GeO4Si [C2/m], (100) facet, d_slab = 8.7 Å
functional: PBEsol
surface energy γ: 1.89 J/m2

CrHf2N3 [P-3m1]
functional: MACE-MPA-0 (machine-learned potential)
average volume per atom: 10.5 A^3/atom